Formula	Space group	System	Functional	Result
MnCu2SnTe3Se	No. 8	lattice fixed to that of MgCu2SnTe3Se	DFT-r2SCAN	nearest-neighbor distance averaged over all atoms 2.541 Å; average distance from the Mn site to its 4 nearest neighbors 2.708 Å
SnGe2Se6	No. 15	-	DFT-PBEsol	effective mass of electrons 0.21 m₀